DFT results

Crystal & Symmetry & Case & Functional & Remark & Result & experimental value \\
\hline
silver phosphide Ag$_3$P & Pmmn, no. 59 & - & r²SCAN & - & V/N 17.0 Å³ per atom & - \\
intermetallic La$_8$AgAuAl$_2$ & I4/mmm, no. 139 & - & GGA-PBEsol & - & lowest zone-center optical phonon frequency (negative if imaginary) 37.52 cm⁻¹ & - \\
PCl$_3$ & P6$_3$, no. 173 & at 0.5 GPa & r²SCAN+D3(BJ) & - & calculated direct band gap 4.269 eV & - \\
Pd$_6$Ge$_2$S & P$\bar{6}$2m, no. 189 & - & GGA-PBEsol & - & calculated band-gap energy 0.00 eV & - \\
intermetallic Cu$_3$ZnGa$_2$ & P4/mmm, no. 123 & - & HSE06 & without LO-TO splitting & highest phonon wavenumber at q = 0 (without LO–TO splitting) 186 cm⁻¹ & - \\
cesium calcium cadmium selenide Cs$_2$CaCd$_2$Se$_4$ & C2/m, no. 12 & - & r²SCAN & - & unit-cell parameter a 16.56 Å; lattice parameter b 4.385 Å; lattice constant c 8.457 Å; mass density 4.812 g/cm³; average nearest-neighbor distance ⟨d$_{NN}$⟩ 2.903 Å; ∠(a, c) of the conventional cell 108.0 deg & - \\
zirconium palladium nitride Zr$_2$PdN & R3m, no. 160 & - & BLYP & - & heat of formation -1.08 eV/atom & - \\
InAl2P2As & I-4m2 & -3% biaxial strain in the (110) plane & GFN1-xTB (tight binding) & - & V/N 22.2 Å³ per atom & - \\
Be$_4$TeO$_3$ & P$\bar{4}$3m, no. 215 & - & GGA-PBEsol & - & V/N 10.2 Å³ per atom & - \\
cadmium gallium oxide CdGa$_2$O$_4$ & P$\bar{4}$2m, no. 111 & - & PET-OMAD-S (machine-learned potential) & - & bulk modulus K 95 GPa & - \\
intermetallic Ta$_2$Al$_3$ & Fdd2, no. 43 & - & HSE06 & - & calculated band-gap energy 0.00 eV & - \\
lanthanum magnesium oxide La$_2$MgO$_2$ & I4/mmm, no. 139 & - & GGA-PBEsol & - & elastic stiffness constant C$_{33}$ 37.55 GPa; elastic stiffness constant C$_{44}$ 16.75 GPa; free-carrier plasma energy averaged over all directions 3.227 eV; in-plane Drude plasma frequency 3.587 eV; unscreened plasma frequency along c 2.346 eV; direction-averaged ρλ 17.80 10⁻¹⁶ Ω m² & - \\
Sn$_3$S$_2$I$_2$ & C2/m, no. 12 & - & HISS & - & direction-averaged hole mass m$_h$ (harmonic mean) 0.223 m_e & - \\
intermetallic WNi$_3$ & R$\bar{3}$m, no. 166 & - & LDA & - & total magnetic moment per atom 0.00 Bohr magnetons per atom & - \\
ordered Mg$_{0.5}$Cd$_{0.5}$Te & Pmc2$_1$, no. 26 & - & GGA-PBEsol & - & V/N 33.8 Å³ per atom & - \\
CNH6F & R3m & +0.5% biaxial strain in the (0001) plane & DD-r²SCANH & - & calculated band-gap energy 11.34 eV & - \\
CsLi2F3 & I4/mmm & - & GGA-PBEsol & without LO-TO splitting & highest phonon wavenumber at q = 0 (without LO–TO splitting) 427 cm⁻¹ & - \\
MgGePAs & R3m, no. 160 & - & r²SCAN & - & DOS near E$_F$ (about ±0.2 eV) 0.084 states/eV per atom & - \\
SeS$_2$ & C2, no. 5 & +1.5% uniaxial strain along [010] & r²SCAN+D3(BJ) & - & unit-cell parameter a 7.633 Å; lattice constant c 4.589 Å; mass density 3.084 g/cm³; average nearest-neighbor distance ⟨d$_{NN}$⟩ 2.108 Å; smallest first-neighbour distance of selenium 2.234 Å; maximum distance from Se to its first-shell neighbors 2.234 Å & - \\
ordered KSe$_{0.75}$S$_{0.25}$ & P3m1, no. 156 & - & GGA-PBEsol & - & polycrystalline longitudinal elastic wave velocity v$_l$ 3.236 km/s; transverse sound velocity v$_t$ of the polycrystalline aggregate 1.844 km/s; θ$_D$ from elastic constants 192.4 K & - \\
β-BeO & - & +1.5% uniaxial strain along [100] & HISS & - & calculated band-gap energy 10.25 eV & unstrained BeO (P63mc): band gap = 10.4 eV \\
NbZr$_3$C$_2$N$_2$ & Cmmm, no. 65 & on the lattice of HfZr3C2N2 & GGA-PBEsol & - & electron-phonon resistivity at 300 K 21.5 micro-ohm cm & - \\
AgAsO$_3$ & C2/m, no. 12 & - & LDA & - & calculated direct band gap 0.234 eV & - \\
titanium telluride Ti$_2$Te & I4/mmm, no. 139 & - & r²SCAN & - & 300 K lattice-scattering resistivity in the basal plane 23.08 micro-ohm cm; ρ$_c$ (phonon-limited, 300 K) 17.84 micro-ohm cm; electron-phonon coupling constant λ 0.342; 300 K electron mean free path 5.923 nm & - \\